{"formula": "Cd4S2SeTe", "sg": "P-4m2", "xc": "GGA-PBEsol", "remark": "without LO-TO splitting", "top optical phonon [cm⁻¹]": 266}
{"formula": "AuPtBa2", "sg": "Amm2", "case": "external pressure of 3 GPa", "xc": "HSE06", "remark": "without LO-TO splitting", "top optical phonon [cm⁻¹]": 115}
{"formula": "Al2In2PAs3", "sg": "P3m1", "xc": "r²SCAN", "remark": "without LO-TO splitting", "top optical phonon [cm⁻¹]": 426}
{"formula": "TlMgO6I", "sg": "P312", "xc": "HSE06", "remark": "without LO-TO splitting", "top optical phonon [cm⁻¹]": 744}
{"formula": "PbSnGe4S2Te4", "sg": "Cm", "case": "+3% biaxial strain parallel to (001)", "xc": "PET-OMAD-S (machine-learned potential)", "remark": "without LO-TO splitting", "top optical phonon [cm⁻¹]": 198}
{"formula": "Pb4CdSTe4", "sg": "R-3m", "case": "+3% uniaxial strain along [1-100], other dimensions held", "xc": "r²SCAN", "remark": "without LO-TO splitting", "top optical phonon [cm⁻¹]": 183}
{"formula": "CaAg4Sb2", "sg": "R-3m", "xc": "GGA-PBEsol", "remark": "without LO-TO splitting", "top optical phonon [cm⁻¹]": 167}
{"formula": "AlRh2W", "sg": "I4/mmm", "xc": "MACE-MPA-0 (machine-learned potential)", "remark": "without LO-TO splitting", "top optical phonon [cm⁻¹]": 240}
{"formula": "ScGaSrS4", "sg": "P4/nbm", "xc": "GGA-PBEsol", "remark": "without LO-TO splitting", "top optical phonon [cm⁻¹]": 416}
{"formula": "SrLiAs", "sg": "P4/nmm", "xc": "GGA-PBEsol", "remark": "without LO-TO splitting", "top optical phonon [cm⁻¹]": 394}
{"formula": "TaNbMo2", "sg": "P4/mmm", "xc": "GGA-PBEsol", "remark": "without LO-TO splitting", "top optical phonon [cm⁻¹]": 262}
{"formula": "Sn2AgBr5", "sg": "C2/c", "xc": "GGA-PBEsol", "remark": "without LO-TO splitting", "top optical phonon [cm⁻¹]": 149}